CHGNet 0.3.0 (machine-learned potential) gives MgCd2HgO4 in R3m a bulk modulus K of 91 GPa. vdW-DF-C09 predicts that Sr3LaTaAl3O12 in Amm2 has a formation energy from the elements of -3.46 eV atom⁻¹. GGA-PBE gives AuCrTe2 in P-3m1 (+2% biaxial strain in the (11-20) plane, other dimensions held) a mean nearest-neighbor separation of 2.880 angstrom, a minimum distance from Te to its nearest neighbors of 2.837 angstrom and a largest Te–ligand distance in the first coordination shell of 3.051 angstrom. GGA-PBEsol predicts that Ni6Si2Ge in P-6 (at 20 GPa) has a volume of 10.1 Å3/atom.